crystal  space group  method  calculated band gap [eV]
As2Cd2Se3Sr4  P-3m1  hybrid DFT (HSE06)  1.62
AgBaO4P  P21/c  hybrid DFT (HSE06)  4.31
GaBrCl  C2/m  evGW0  5.23
O5SrTi2  Cmcm  hybrid DFT (HSE06)  4.92
LaAgSe  P63/mmc  hybrid DFT (HSE06)  0.00
monoclinic LaO4Ta  -  an optimally tuned hybrid with spin-orbit coupling  5.61
SSc2Si  P63/mmc  DFT-PBEsol  0.00
CuMnS2  C2/m  DFT (r2SCAN)  0.00